Simulation summary

Compound	Space group	Functional	Result
ZnS	No. 205	r2SCAN meta-GGA	hydrogenic donor ionization energy E_D 19.2 meV; effective Bohr radius of a hydrogenic donor 32.3 Å; static permittivity ε_s in the screened Coulomb potential of a point charge 11.5
Ni2AlSi	Fm-3m	r2SCAN meta-GGA	G 68 GPa; Young's modulus of elasticity 184 GPa